Simulation summary

We ran HSE06 on SrV4O9 (space group #85) and found that its calculated least direct gap is 3.97 eV and its calculated band gap with spin-orbit coupling is 3.96 eV.

We ran HSE06 on orthorhombic distrontium silicide and found that its calculated band gap is 0.8 eV.

When YFeGa (space group #74) is calculated with r2SCAN, the density is 6.55 g/cm³, the energy above competing phases is 175 meV/atom, the cohesive energy is 4.21 eV/atom and the states at Fermi level is 0.58 per eV per atom.

When YScO2 (space group #166) is calculated with PBEsol, the shear modulus is 56 GPa and the Young's modulus is 145 GPa.

When Mg2OS (space group Pmmn) is calculated with r2SCAN, the volume is 14 Å³/atom.

We ran r2SCAN+rVV10 on ScGeTe4 (space group #36) and found that its elongation of the equilibrium shape is 1.67, its flatness of the equilibrium shape is 1.49, its share of the equilibrium shape on its main form of face is 34 %, its mean surface energy of the equilibrium shape is 0.302 J/m², its formation energy of a 5 nm particle is -0.493 eV per atom and its sphericity of the equilibrium shape is 0.86.

When Mg8ZnN6 (space group #2) is calculated with the study of doping limits (r2SCAN, against HSE06's band edges), the p-type doping limit above the valence-band top is 1.47 eV and the n-type doping limit below the conduction-band bottom is -0.07 eV.

When Pb15BeZr16O48 (space group #44) is calculated with r2SCAN, the volume is 14 Å³/atom.